DFT results

Cr_W in free-standing monolayer 2H-WSe₂; r2SCAN+rVV10 (remark: a lower bound, as the guest's own compounds aren't counted; not checked against measurements); E_form of the neutral defect, W-rich, Cr reference: bcc bulk 0.60 eV; E_form of the neutral defect, Se-rich, Cr reference: bcc bulk -1.02 eV
gas-phase dissociative ionization e⁻ + GaF3(py) → GaF3 + pyridine⁺ + 2 e⁻, py: pyridine; r2SCAN-D4//ωB97X-D3(BJ) (remark: not checked against measurements); minimum energy thermochemically required for the reaction at 0 K 10.60 eV